Calculated properties

1. H-treated OSi2≡Si dangling bond near the interface of the Hf0.5Zr0.5O2/SiO2 bilayer on Si(001), 0.5 Å from the bottom SiO2/Si(001) interface (interface 4), on the Si side: HSE06 (remark: one site in one model; a lower structure may be missing; this method missed its lab check) binding energy (positive if bound) relative to interstitial H 6.5 Å into the Si (Fermi level at the VBM of Si) 1.95 eV, binding energy (positive if bound) relative to interstitial H 6.5 Å into the Si (Fermi level at mid-gap of Si) 2.76 eV, binding energy (positive if bound) relative to interstitial H 6.5 Å into the Si (Fermi level at the CBM of Si) 2.57 eV